DFT results

| formula | case | theory | remark | IR band intensity per simulation cell (electric field along the surface normal) [km/mol] |
|---|---|---|---|---|
| α-cristobalite SiO2(101) with 4.9 single silanols per nm² | band of the Ru-C stretch of CH2 bonded to C and Ru (mixed with the skeletal bend at C bonded to three C and Ru; 2 modes per cell) at the reacting site after the step O-H* + Ru(EtCp)(dmpd) → O-Ru(dmpd)* + EtCpH (dmpd = 2,4-dimethylpentadienyl), 1.6 nm² cell | rev-vdW-DF2 | not checked against measurements; the product may have lower forms | 0.8 |